DFT results

MACE-MPA-0+D3(BJ) (machine-learned potential) predicts that InAlO3 [R-3c] has a C44 of 86.65 GPa, a Poisson's ratio (Voigt–Reuss–Hill average) of 0.364, a longitudinal wave velocity of the polycrystalline aggregate of 6.481 km/s, a vt (polycrystal) of 2.992 km/s and a Debye temperature ΘD from the average sound velocity of 465.2 K.

PET-OMAD-S+D3(BJ) (machine-learned potential) gives rhombohedral S1 Se5 Sn3 [R3] a C44 of 15.97 GPa and a Poisson's ratio (Voigt–Reuss–Hill average) of 0.303.

MACE-MPA-0 (machine-learned potential) gives tetragonal O9 Ru1 Sr3 Zr2 [P4/mmm] a C44 of 63.72 GPa, a Poisson's ratio (Voigt–Reuss–Hill average) of 0.282, a longitudinal wave velocity of the polycrystalline aggregate of 6.920 km/s, a vt (polycrystal) of 3.813 km/s and a Debye temperature ΘD from the average sound velocity of 523.1 K.

PET-OMat-S (machine-learned potential) gives HfZr2Fe [P4/mmm] a C44 of 21.72 GPa, a Poisson's ratio (Voigt–Reuss–Hill average) of 0.353, a longitudinal wave velocity of the polycrystalline aggregate of 4.086 km/s, a vt (polycrystal) of 1.949 km/s and a Debye temperature ΘD from the average sound velocity of 243.4 K.

MACE-MPA-0+D3(BJ) (machine-learned potential) predicts that rhombohedral Bi1 S1 Sc1 Te2 [R3m] has a C44 of 20.74 GPa and a Poisson's ratio (Voigt–Reuss–Hill average) of 0.273.

SevenNet-0 (machine-learned potential) gives tetragonal As4 O3 Si3 Y2 [P-42_1m] a C44 of 18.48 GPa, a Poisson's ratio (Voigt–Reuss–Hill average) of 0.366, a longitudinal wave velocity of the polycrystalline aggregate of 4.417 km/s, a vt (polycrystal) of 2.030 km/s and a Debye temperature ΘD from the average sound velocity of 248.3 K.

GGA-PBE gives B2 MgAu [Pm-3m] a C44 of 49.83 GPa, a Drude ħω_p (rms average over x, y and z) of 8.715 eV, a direction-averaged ρλ of 8.880 10⁻¹⁶ Ω m², a Poisson's ratio (Voigt–Reuss–Hill average) of 0.335, a longitudinal wave velocity of the polycrystalline aggregate of 3.477 km/s and a vt (polycrystal) of 1.731 km/s.

PET-OMat-S (machine-learned potential) gives Fe3Pd [P-6m2] a C44 of 91.73 GPa, a Poisson's ratio (Voigt–Reuss–Hill average) of 0.215, a longitudinal wave velocity of the polycrystalline aggregate of 5.592 km/s, a vt (polycrystal) of 3.370 km/s and a Debye temperature ΘD from the average sound velocity of 490.3 K.

PET-OMAD-S (machine-learned potential) gives tetragonal Cd1 Mg1 Se1 Te1 [P4/mmm] a C44 of 23.15 GPa, a Poisson's ratio (Voigt–Reuss–Hill average) of 0.294, a longitudinal wave velocity of the polycrystalline aggregate of 4.094 km/s, a vt (polycrystal) of 2.212 km/s and a Debye temperature ΘD from the average sound velocity of 254.5 K.

SevenNet-0 (machine-learned potential) gives tetragonal Al5 Cu1 Ir1 Ni3 [P4mm] a C44 of 32.61 GPa, a Poisson's ratio (Voigt–Reuss–Hill average) of 0.417, a longitudinal wave velocity of the polycrystalline aggregate of 5.144 km/s, a vt (polycrystal) of 1.938 km/s and a Debye temperature ΘD from the average sound velocity of 280.1 K.

PET-OMat-S (machine-learned potential) gives tetragonal Ag1 Co2 Ni1 [P4mm] a C44 of 83.11 GPa, a Poisson's ratio (Voigt–Reuss–Hill average) of 0.325, a longitudinal wave velocity of the polycrystalline aggregate of 4.914 km/s, a vt (polycrystal) of 2.503 km/s and a Debye temperature ΘD from the average sound velocity of 359.2 K.

r²SCAN gives trigonal Hg2 S1 Se1 [P3m1] a C44 of 11.49 GPa, a Poisson's ratio (Voigt–Reuss–Hill average) of 0.381, a longitudinal wave velocity of the polycrystalline aggregate of 3.068 km/s, a vt (polycrystal) of 1.347 km/s and a Debye temperature ΘD from the average sound velocity of 149.2 K.

PET-MAD-S 1.6 (machine-learned potential) predicts that tetragonal B1 Cu2 Ga1 S4 [I-4] has a C44 of 62.47 GPa, a Poisson's ratio (Voigt–Reuss–Hill average) of 0.285, a longitudinal wave velocity of the polycrystalline aggregate of 6.009 km/s, a vt (polycrystal) of 3.297 km/s and a Debye temperature ΘD from the average sound velocity of 431.9 K.

Stillinger-Weber (force field) gives trigonal Hg1 Se2 Zn1 [P3m1] a C44 of 17.43 GPa.

PET-MAD-S 1.6 (machine-learned potential) predicts that rhombohedral Pb1 S2 Zn1 [R-3m] has a C44 of 29.50 GPa, a Poisson's ratio (Voigt–Reuss–Hill average) of 0.363, a longitudinal wave velocity of the polycrystalline aggregate of 3.964 km/s, a vt (polycrystal) of 1.837 km/s and a Debye temperature ΘD from the average sound velocity of 223.4 K.

SevenNet-0 (machine-learned potential) predicts that trigonal Mg1 Mn1 O2 [P3m1] has a C44 of 27.77 GPa.

PET-MAD-S 1.6 (machine-learned potential) gives trigonal Ba1 Mg4 P4 Sr1 [P-3m1] a C44 of 46.69 GPa.

SevenNet-0 (machine-learned potential) gives tetragonal Cd3 Mg5 S8 [P-4] a C44 of 28.17 GPa.

PET-OMat-S (machine-learned potential) gives trigonal Al1 Ga1 In2 Sb4 [P3m1] a C44 of 17.76 GPa.

SevenNet-0 (machine-learned potential) predicts that AlGa2P3 [I-4m2] has a C44 of 34.51 GPa, a Poisson's ratio (Voigt–Reuss–Hill average) of 0.331, an empirically predicted hardness HV of 4.304 GPa, a longitudinal wave velocity of the polycrystalline aggregate of 5.729 km/s, a vt (polycrystal) of 2.880 km/s and a Debye temperature ΘD from the average sound velocity of 349.2 K.

MACE-MPA-0 (machine-learned potential) predicts that hexagonal Hf1 N2 Zr1 [P-6m2] has a C44 of 126.8 GPa, a Poisson's ratio (Voigt–Reuss–Hill average) of 0.248, a longitudinal wave velocity of the polycrystalline aggregate of 6.589 km/s, a vt (polycrystal) of 3.812 km/s and a Debye temperature ΘD from the average sound velocity of 550.9 K.

PET-MAD-S 1.6 (machine-learned potential) gives tetragonal Al1 Ga2 N3 [I-4m2] a C44 of 169.7 GPa, a Poisson's ratio (Voigt–Reuss–Hill average) of 0.249, an empirically predicted hardness HV of 17.77 GPa, a longitudinal wave velocity of the polycrystalline aggregate of 8.221 km/s, a vt (polycrystal) of 4.750 km/s and a Debye temperature ΘD from the average sound velocity of 704.6 K.

PET-OMat-S (machine-learned potential) predicts that Mn2SnSi [P-6m2] has a C44 of 64.57 GPa.

MACE-MPA-0 (machine-learned potential) predicts that tetragonal La1 O6 Ti2 Yb1 [P4/mmm] has a C44 of 60.23 GPa.

PET-MAD-S 1.6 (machine-learned potential) predicts that GeSi3 [P3m1] has a C44 of 44.43 GPa, a Poisson's ratio (Voigt–Reuss–Hill average) of 0.238, an empirically predicted hardness HV of 8.059 GPa, a longitudinal wave velocity of the polycrystalline aggregate of 7.036 km/s, a vt (polycrystal) of 4.126 km/s and a Debye temperature ΘD from the average sound velocity of 495.4 K.

MACE-MPA-0 (machine-learned potential) predicts that rhombohedral Mn1 V3 Zr2 [R-3m] has a C44 of 37.37 GPa, a Poisson's ratio (Voigt–Reuss–Hill average) of 0.365, a longitudinal wave velocity of the polycrystalline aggregate of 5.323 km/s, a vt (polycrystal) of 2.457 km/s and a Debye temperature ΘD from the average sound velocity of 327.0 K.

MACE-MPA-0 (machine-learned potential) predicts that trigonal Cd2 Mg1 O4 Zn1 [P3m1] has a C44 of 22.03 GPa.

r2SCAN+D3(BJ) predicts that rhombohedral Bi1 Sb7 [R3m] has a C44 of 31.95 GPa, a Poisson's ratio (Voigt–Reuss–Hill average) of 0.232, a longitudinal wave velocity of the polycrystalline aggregate of 3.223 km/s, a vt (polycrystal) of 1.904 km/s and a Debye temperature ΘD from the average sound velocity of 199.1 K.

EAM (force field) predicts that trigonal Co2 Cu1 [P-3m1] has a C44 of 50.93 GPa, a Poisson's ratio (Voigt–Reuss–Hill average) of 0.322, a longitudinal wave velocity of the polycrystalline aggregate of 5.122 km/s, a vt (polycrystal) of 2.623 km/s and a Debye temperature ΘD from the average sound velocity of 389.1 K.

PET-MAD-S 1.6 (machine-learned potential) gives tetragonal Cl1 F2 La2 Sb1 [P4mm] (remark: doubtful: the cell is unstable against strain in DFT) a C44 of 11.06 GPa.

MACE-MPA-0 (machine-learned potential) gives IrPtCuAl3 [P4mm] a C44 of 91.09 GPa.

GGA-PBE predicts that Ru [Fm-3m] has a C44 of 249.3 GPa, a Poisson's ratio (Voigt–Reuss–Hill average) of 0.247, a longitudinal wave velocity of the polycrystalline aggregate of 6.827 km/s, a vt (polycrystal) of 3.955 km/s and a Debye temperature ΘD from the average sound velocity of 544.1 K. In experiments on Ru (P63/mmc), the Debye temperature is 600 K (0 K). In experiments on Ru (hcp, P63/mmc), the Poisson's ratio is 0.25, the longitudinal speed of sound is 6530 m/s (293 K) and the transverse speed of sound is 3740 m/s.